Computed values

[PBE0-D3(BJ)//ωB97X-D3(BJ)] gas-phase dissociative electron attachment e⁻ + SnMe3(SiH3) → SnMe3 + SiH3⁻ (remark: not checked against measurements): thermodynamic energy threshold E_thr at 0 K = 1.50 eV
[r2SCAN+rVV10] aluminum- and germanium-doped Pca2_1 ZrO2 with the two dopants on 6.25% and 3.12% of the cation sites respectively and 1.56% of the O sites vacant for charge compensation, zero pressure, single Zr29Al2GeO63 SQS realization, uniform (no nucleation or domain walls) switching via Pbcm with through-plane O displacement past the cations (remark: this method missed its lab check; the polar phase is strongly distorted; real films switch at far lower fields): intrinsic coercive field for forward switching, from the steepest slope of the energy path = 15.7 MV/cm, backward intrinsic coercive field (maximum-slope estimate from the switching path) = 13.4 MV/cm